{"compound": "CaY4ON4", "space_group": "I4/mmm", "method": "DFT (r2SCAN)", "volume per atom [Å3/atom]": 14.5}